{"compound": "N₃NaTa₂(0001) surface", "space_group": "No. 194", "method": "r2SCAN", "surface energy [J/m²]": 1.02}
{"compound": "Co₂Nb₂NiSi₃Ti(11-20) surface", "space_group": "No. 156", "system": "no spin", "method": "r2SCAN", "ionization potential [eV]": 4.24}
{"compound": "Hf₁₂N₁₃(001) surface", "space_group": "No. 87", "method": "r2SCAN", "work function [eV]": 2.11}
{"compound": "Al₇Ga₆Sb₁₃", "space_group": "No. 146", "method": "r2SCAN+rVV10", "bulk modulus [GPa]": 57}
{"compound": "C₂Sm₂W", "space_group": "No. 136", "method": "r2SCAN", "bulk modulus [GPa]": 148}
{"compound": "K2PbSi3O9", "space_group": "P63/m", "system": "neutral O vacancy, O-rich", "method": "r2SCAN", "formation energy [eV]": 4.17}
{"compound": "C₂Cd₂Ta₃", "space_group": "No. 166", "method": "r2SCAN", "formation energy [eV per atom]": -0.43}
{"compound": "Al₂Co₃O₁₂Si₃", "space_group": "No. 230", "method": "r2SCAN+U", "shear modulus [GPa]": 95, "Young's modulus [GPa]": 244}
{"compound": "As₂O₆SnTl₂(0001) surface", "space_group": "No. 164", "method": "the study of adsorption in HSE06+D4 (starting from r2SCAN+rVV10's structures)", "adsorption energy of CO by HSE06+D4 [eV]": -0.17}
{"compound": "ordered Cs₁.₅K₀.₅AuBr", "space_group": "No. 123", "method": "r2SCAN+rVV10", "volume [Å³ per atom]": 35.7}
{"compound": "As₁₆Ba₇Fe₈O₄₄Zn", "space_group": "No. 6", "method": "r2SCAN+U", "shear modulus [GPa]": 32, "Young's modulus [GPa]": 83}
{"compound": "MgN₂W", "space_group": "No. 187", "method": "r2SCAN", "shear modulus [GPa]": 122, "Young's modulus [GPa]": 318}